{"compound": "TaEuCsS4", "space_group": "P21/m, no. 11", "method": "r²SCAN+rVV10 shifted to the HSE06 gap", "refractive index at 589 nm normal to the ab plane": 2.23, "RI at 589 nm (along b)": 2.43, "RI at 589 nm (along a)": 2.55}
{"compound": "NiCu2O4", "space_group": "C2/m, no. 12", "method": "r²SCAN+U shifted to the HSE06 gap", "refractive index at 589 nm nearly normal to the bc plane": 2.77, "RI at 589 nm (along b)": 3.78, "principal refractive index at 589 nm (axis inclined 9° to c)": 4.01}
{"compound": "CdLi2GeO4", "space_group": "Pmn21, no. 31", "method": "r²SCAN shifted to the HSE06 gap", "RI at 589 nm (along a)": 1.81, "RI at 589 nm (along b)": 1.80, "RI at 589 nm (along c)": 1.82}
{"compound": "CuYOS", "space_group": "P21, no. 4", "method": "r²SCAN shifted to the HSE06 gap", "RI at 589 nm (along b)": 2.19, "RI at 589 nm (along a)": 2.20, "RI at 589 nm (along c)": 2.26}
{"compound": "C6H16Br4Cu2N2", "space_group": "P21/c, no. 14", "method": "r²SCAN+rVV10 shifted to the HSE06 gap", "refractive index at 589 nm nearly normal to the bc plane": 1.79, "principal refractive index at 589 nm (axis inclined 9° to c)": 1.83, "RI at 589 nm (along b)": 1.84}
{"compound": "BiYLi2Te4", "space_group": "P2/m, no. 10", "method": "r²SCAN+rVV10 shifted to the HSE06 gap", "RI at 589 nm (along a)": 3.98, "refractive index at 589 nm normal to the ab plane": 4.21, "RI at 589 nm (along b)": 4.34}
{"compound": "Na2Ba4Ru2O11", "space_group": "Amm2", "method": "r²SCAN shifted to the HSE06 gap", "RI at 589 nm (along a)": 2.38, "RI at 589 nm (along b)": 2.53, "RI at 589 nm (along c)": 2.36}
{"compound": "CuK6Si2O8", "space_group": "P-1, no. 2", "method": "r²SCAN shifted to the HSE06 gap", "n (λ = 589 nm, E at 40° to a)": 1.55, "principal refractive index at 589 nm (axis inclined 48° to c)": 1.57, "principal refractive index at 589 nm (axis inclined 46° to c)": 1.63}
{"compound": "Ti5Sr5O13", "space_group": "P-1, no. 2", "method": "r²SCAN+U shifted to the HSE06 gap", "RI at 589 nm (vibration direction 13° from b)": 2.18, "n (λ = 589 nm, E at 15° to a)": 2.39, "principal refractive index at 589 nm (axis inclined 23° to c)": 2.53}
{"compound": "Al3LiRb2H12", "space_group": "R-3m, no. 166", "method": "r²SCAN shifted to the HSE06 gap", "refractive index for 589 nm light polarised normal to the c axis": 1.89, "RI at 589 nm (along c)": 1.84}
{"compound": "Cu3TaTe3S", "space_group": "R3m", "method": "r²SCAN+rVV10 shifted to the HSE06 gap", "refractive index for 589 nm light polarised normal to the c axis": 3.44, "RI at 589 nm (along c)": 3.23}
{"compound": "RbCeNiSe3", "space_group": "Cmcm", "method": "r²SCAN+rVV10 shifted to the HSE06 gap", "RI at 589 nm (along a)": 2.85, "RI at 589 nm (along b)": 2.53, "RI at 589 nm (along c)": 2.53}
{"compound": "C14H8N2O6U", "space_group": "P-1, no. 2", "method": "r²SCAN+rVV10 shifted to the HSE06 gap", "n (λ = 589 nm, E at 56° to a)": 1.60, "n (λ = 589 nm, E at 46° to a)": 1.99, "RI at 589 nm (vibration direction 47° from b)": 2.48}
{"compound": "α-quartz-type gallium arsenate", "method": "r²SCAN shifted to the HSE06 gap", "refractive index for 589 nm light polarised normal to the c axis": 1.69, "RI at 589 nm (along c)": 1.71}
{"compound": "Tl3OsBr7", "space_group": "P1", "method": "r²SCAN+rVV10 shifted to the HSE06 gap", "n (λ = 589 nm, E at 33° to a)": 2.38, "principal refractive index at 589 nm (axis inclined 41° to c)": 2.61, "RI at 589 nm (vibration direction 46° from b)": 2.99}
{"compound": "BaSnF4", "space_group": "P4/nmm", "method": "r²SCAN+rVV10 shifted to the HSE06 gap", "refractive index for 589 nm light polarised normal to the c axis": 1.84, "RI at 589 nm (along c)": 1.75}
{"compound": "VLiCs2Se4", "space_group": "Fddd, no. 70", "method": "r²SCAN+rVV10 shifted to the HSE06 gap", "RI at 589 nm (along a)": 2.98, "RI at 589 nm (along b)": 2.67, "RI at 589 nm (along c)": 2.55}
{"compound": "indium sulfide iodide", "space_group": "Pmmn, no. 59", "method": "r²SCAN+rVV10 shifted to the HSE06 gap", "RI at 589 nm (along a)": 2.64, "RI at 589 nm (along b)": 2.56, "RI at 589 nm (along c)": 2.55}
{"compound": "C10H24CdCl2N4S2", "space_group": "P-1, no. 2", "method": "r²SCAN+rVV10 shifted to the HSE06 gap", "RI at 589 nm (vibration direction 37° from b)": 1.62, "principal refractive index at 589 nm (axis inclined 52° to c)": 1.65, "n (λ = 589 nm, E at 24° to a)": 1.90}
{"compound": "NbOIBr2", "space_group": "C2", "method": "r²SCAN+rVV10 shifted to the HSE06 gap", "RI at 589 nm (along b)": 2.72, "refractive index at 589 nm nearly normal to the bc plane": 2.72, "principal refractive index at 589 nm (axis inclined 8° to c)": 3.36}
{"compound": "Sr2SnO9P2", "space_group": "C2/c, no. 15", "method": "r²SCAN shifted to the HSE06 gap", "principal refractive index at 589 nm (axis inclined 19° to c)": 1.72, "n (λ = 589 nm, E at 50° to a)": 1.73, "RI at 589 nm (along b)": 1.74}
{"compound": "Ba(OCN)I", "space_group": "Pnma", "method": "r²SCAN shifted to the HSE06 gap", "RI at 589 nm (along a)": 1.84, "RI at 589 nm (along b)": 1.84, "RI at 589 nm (along c)": 2.01}
{"compound": "CdN2H6S", "space_group": "C2/c, no. 15", "method": "r²SCAN+rVV10 shifted to the HSE06 gap", "index of refraction for 589 nm light polarized perpendicular to the bc-plane": 1.93, "RI at 589 nm (along c)": 2.07, "RI at 589 nm (along b)": 2.08}
{"compound": "AlScSr2Se5", "space_group": "Cmc21, no. 36", "method": "r²SCAN+rVV10 shifted to the HSE06 gap", "RI at 589 nm (along a)": 2.62, "RI at 589 nm (along b)": 2.56, "RI at 589 nm (along c)": 2.56}
{"compound": "Cd2MgTeO6", "space_group": "P21/c, no. 14", "method": "r²SCAN shifted to the HSE06 gap", "principal refractive index at 589 nm (axis inclined 14° to c)": 1.98, "RI at 589 nm (along b)": 1.98, "n (λ = 589 nm, E at 21° to a)": 1.99}
{"compound": "Ca2Ru3O8", "space_group": "C2/m", "method": "r²SCAN shifted to the HSE06 gap", "index of refraction for 589 nm light polarized perpendicular to the bc-plane": 2.25, "RI at 589 nm (along b)": 3.51, "RI at 589 nm (along c)": 5.94}
{"compound": "Ru(NH3)2(NO)Cl3", "space_group": "P21/c", "method": "r²SCAN+rVV10 shifted to the HSE06 gap", "principal refractive index at 589 nm (axis inclined 14° to c)": 1.81, "RI at 589 nm (along b)": 2.11, "n (λ = 589 nm, E at 16° to a)": 2.12}
{"compound": "La4Ti3O12", "space_group": "R-3", "method": "r²SCAN shifted to the HSE06 gap", "refractive index for 589 nm light polarised normal to the c axis": 2.34, "RI at 589 nm (along c)": 2.22}
{"compound": "PrCoC6N6", "space_group": "P63/mmc, no. 194", "method": "r²SCAN shifted to the HSE06 gap", "refractive index for 589 nm light polarised normal to the c axis": 1.56, "RI at 589 nm (along c)": 1.58}
{"compound": "Ta2Sr3O8", "space_group": "C2/c, no. 15", "method": "r²SCAN shifted to the HSE06 gap", "refractive index at 589 nm normal to the ab plane": 1.88, "RI at 589 nm (along b)": 1.91, "RI at 589 nm (along a)": 1.93}
{"compound": "Sr2SiS4", "space_group": "P21/m, no. 11", "method": "r²SCAN shifted to the HSE06 gap", "RI at 589 nm (along b)": 2.18, "refractive index at 589 nm nearly normal to the bc plane": 2.19, "principal refractive index at 589 nm (axis inclined 7° to c)": 2.22}
{"compound": "Pr3WO9B", "space_group": "P63, no. 173", "method": "r²SCAN shifted to the HSE06 gap", "refractive index for 589 nm light polarised normal to the c axis": 2.04, "RI at 589 nm (along c)": 2.08}